Simulation summary

formula & space group & system & theory & heat of mixing [meV per atom] & interaction parameter Ω [eV per shared site] & density [g/cm³] & relative volume deviation from Vegard's law [%] \\
\hline
Sc$_{0.375}$Lu$_{0.625}$VO$_4$ & I4$_1$/amd & random alloy & r²SCAN & 4.2 & 0.108 & 5.40 & 0.1 \\
Ca0.1Sr0.9MoO4 & I41/a & random alloy & r²SCAN & 2.0 & 0.134 & 4.65 & 0.1 \\